Calculated properties

- shorted FeCAP made of (001)-oriented Pca21 Hf0.5Zr0.5O2 and (111)-oriented, titanium-terminated TiN electrodes, 8 cation planes thick, ordered alloy, rock-salt TiN strained to fit the film, abrupt single-domain model, polarization counted from cubic fluorite, with 1/2 O removed for each outermost cation at its top interface, polarized toward the top interface: PBEsol on r2SCAN+rVV10 geometries (remark: not checked against measurements; the film became distorted at an interface; the reference film became distorted at an interface) ΔΦ_Bn (top interface, vs. stoichiometric interface) 0.09 eV